Computed values

In$_{3}$Ga$_{5}$Se$_{4}$S$_{4}$ (Pm) by PET-OMat-S+D3(BJ) (machine-learned potential) (remark: without LO-TO splitting) => highest phonon wavenumber at q = 0 (without LO–TO splitting) 331 1/cm
BaHfWN$_{4}$ (P2$_{1}$/m) by PET-OMAD-S (machine-learned potential) (remark: without LO-TO splitting) => highest phonon wavenumber at q = 0 (without LO–TO splitting) 964 1/cm
MgZn2S2Se (Imm2) by PBEsol (remark: without LO-TO splitting) => highest phonon wavenumber at q = 0 (without LO–TO splitting) 364 1/cm
BaCa$_{2}$Au$_{2}$ (I4/mmm) by SevenNet-0 (machine-learned potential) (remark: without LO-TO splitting) => highest phonon wavenumber at q = 0 (without LO–TO splitting) 170 1/cm